Formula & Case & Functional & Remark & σ_surf along the 3.20 Å cell vector (tension-positive convention) [N/m] & Surface stress τ transverse to the 3.20 Å unit-cell edge (τ > 0 tensile) [N/m] & Magnitude of the surface stress f_xy (x along the 3.20 Å cell edge) [N/m] \\
\hline
free-standing rutile (P42/mnm) SnO2(110) slab with 3 cation layers & bare & r2SCAN+rVV10 & not checked against measurements & 2.70 & -1.58 & 0.00 \\